With DFT (r2SCAN), we obtain for an O vacancy holding two H (charge +1; as two H on metals; the missing O was bonded to 2 Ga and 2 Zn; nearest metals Ga at 2.0 Å, Zn at 2.0 Å, Zn at 2.3 Å, Ga at 2.4 Å and Ga at 3.3 Å) in Ga-Zn-O in the amorphous phase (Ga:Zn at. ratio 5:1) (remark: not checked against measurements; a learned potential made the glass; this form is never the stable one in HSE06) a standard deviation of the whole ESR pattern from In, Ga and H hyperfine splittings of 15.9 mT, a standard deviation of the whole ESR pattern from In, Ga and H hyperfine splittings (without the nucleus that adds most) of 6.6 mT and a participation ratio of the spin (as a share of a cell of about 170 atoms) of 0.037.